crystal & space group & theory & volume [Å³/atom] \\
\hline
rhombohedral Li$_{4}$PdCdGa$_{2}$ & R3m, rhombohedral & PET-OMAD-S (machine-learned potential) & 15 \\